Calculated properties

Crystal; Space group; System; Functional; Remark; Top optical phonon [cm-1]
ordered In₀.₈Ga₀.₂Sb; I4̄; -; GGA-PBEsol; without LO-TO splitting; 200
Co2SbAsS2; P21; +2% uniaxial strain along [001]; r²SCAN; without LO-TO splitting; 387
Nb₂Zn; P4/nmm; -; r²SCAN; without LO-TO splitting; 211
Co₂IrSi₃; P4/mmm; -; MACE-MPA-0 (machine-learned potential); without LO-TO splitting; 390
BNbO4; I-4; -; HSE; without LO-TO splitting; 1158
A15 iron; -; -1.2% biaxial strain in the (001) plane; r²SCAN; without LO-TO splitting; 402
PtTeO₄; I4̄; -; r²SCAN; without LO-TO splitting; 687
B2 TiCo; Pm-3m; +3% biaxial strain in the (110) plane; r²SCAN; without LO-TO splitting; 243